First-principles data

formula, space group, method, formation energy [eV per atom]
Cs3Pt6Sn2Ge4, Fmmm, DFT (r2SCAN), -0.53
NaCu15Zn8Sn8OTe7Se24, P1, HSEsol, -0.50
HfMoO4, I4_1md, DFT (r2SCAN), -2.87
VCo2Bi, I4/mmm, DFT (r2SCAN), 0.17
Sc4Se4S, I4/m, DFT (r2SCAN), -1.98
ScRuSi, P-62m, DFT (PBEsol), -0.95
Pd3Al4Ge, R3m, DFT (r2SCAN), -0.65
Pa3Zr2N5, R-3m, DFT (r2SCAN), -1.82
Ni3RhPt2, C2/m, DFT (r2SCAN), -0.07
Sr2Bi2O5, Pnma, DFT (r2SCAN), -2.13
PtTe3, P-3m1, r²SCAN+rVV10, -0.27
LiSi3As3, P6_3/m, r²SCAN+rVV10, -0.23
AlTi33N36, P4mm, DFT (r2SCAN), -1.83
Mg3Zn11O14, P3, r²SCAN+rVV10, -1.93
Sn5Sb2Te2, P-3m1, r²SCAN+rVV10, -0.12
Ti2W3O13, C222_1, r²SCAN+U, -2.45